tetragonal AsCuSiZr (space group #129); optB86b-vdW; heat of formation -0.65 eV/atom
chalcopyrite GaSb0.5As0.5; DFT (r2SCAN); heat of formation -0.33 eV/atom
monoclinic potassium perrhenate (space group #14); r²SCAN+rVV10; heat of formation -2.02 eV/atom; vs experimental value: KReO4 (I41/a): formation enthalpy -1104 kJ/mol (298 K)
tetragonal As4Cd2SiSn (space group #82); r²SCAN+rVV10; heat of formation -0.18 eV/atom
Ca2IrO5 (space group Pnma); r²SCAN+rVV10; heat of formation -2.08 eV/atom
YZr4N4 (space group I4/m); DFT (r2SCAN); heat of formation -1.74 eV/atom
Sc2Pd5Al (space group Pbam); DFT (r2SCAN); heat of formation -0.93 eV/atom
monoclinic strontium cobalt oxide Sr3Co2O6 (space group #12); hybrid DFT (HSE06); heat of formation -2.16 eV/atom
rhombohedral Zr-Bi compound Zr5Bi (space group #155); DFT (r2SCAN); heat of formation -0.13 eV/atom
GeI3 (space group Pnma); r²SCAN+rVV10; heat of formation -0.30 eV/atom
hexagonal lead tantalum selenide PbTaSe2 (space group #187); DFT (r2SCAN); heat of formation -0.77 eV/atom
MgB2O4 (space group I-4); DFT (r2SCAN); heat of formation -2.71 eV/atom
monoclinic cobalt niobium oxide CoNbO4 (space group #12); DFT (r2SCAN); heat of formation -2.20 eV/atom
tetragonal iron nitride Fe8N (space group #139); DFT (r2SCAN); heat of formation -0.06 eV/atom; vs experimental value: Fe8N (phase not stated): formation enthalpy -11.286 kJ/mol (298 K)
orthorhombic BaOSeZn (space group #63); r²SCAN+rVV10; heat of formation -2.02 eV/atom
orthorhombic Co-Ga-Sn compound CoGaSn (space group #62); DFT (r2SCAN); heat of formation -0.02 eV/atom
cubic PtSSb (space group #198); DFT (r2SCAN); heat of formation -0.46 eV/atom
tetragonal AlBS4Zn (space group #82); DFT (r2SCAN); heat of formation -0.89 eV/atom
monoclinic magnesium zinc telluride MgZn2Te3 (space group #9); r²SCAN+rVV10; heat of formation -0.68 eV/atom
monoclinic sodium bismuth oxide NaBiO2 (space group #15); DFT (r2SCAN); heat of formation -1.48 eV/atom
hexagonal Th-Pt compound Th3Pt5 (space group #189); DFT (r2SCAN); heat of formation -1.32 eV/atom
hexagonal BaO3Tc, spin-paired calculation; DFT (r2SCAN); heat of formation -2.30 eV/atom
tetragonal silver mercury aluminum sulfide AgHg2AlS4 (space group #121); DFT (r2SCAN); heat of formation -0.55 eV/atom
TiWP2 (space group Imm2); DFT (r2SCAN); heat of formation -0.88 eV/atom